| Crystal | Case | Theory | Remark | Half the switched polarization along c [μC/cm2] |
|---|---|---|---|---|
| wurtzite AlN with Ga on 16.7% of the cation sites and Gd on 16.7% of the cation sites | stress-free, one quasi-random Al32Ga8Gd8N48 cell, uniform polarization reversal through the layered hexagonal structure | GGA-PBEsol | - | 120.5 |
| polar orthorhombic (Pca21) ZrO$_2$ | (101) film at -1% in-plane biaxial strain, single-domain switching, polar and nonpolar (spacer) layers trading places | r2SCAN meta-GGA | not checked against measurements | 54.2 |